Simulation summary

* Mn2ZnSe4 in I4_1/amd, #141, neutral Mn-on-Zn antisite defect (MnZn), 28-atom cell, from the pure elements: LDA (remark: doubtful: it includes the strain energy of another functional's geometry) formation enthalpy 1.1 eV